DFT results

Al on In's site near the interface of amorphous HfO2 on amorphous In2O3, 0.3 Å into the amorphous In2O3 from interface 1; HSE06 (remark: one site in one model; shallow levels aren't counted); Fermi-level-independent charge state in the band gap of amorphous In$_{2}$O$_{3}$: 0.00 e